| compound | method | remark | reaction energy (each species adsorbed separately) [eV] |
|---|---|---|---|
| the reaction CHICO* + O* → CICO* + OH* on Ru(0001) | r2SCAN+rVV10//rev-vdW-DF2 | not checked against measurements | 4.45 |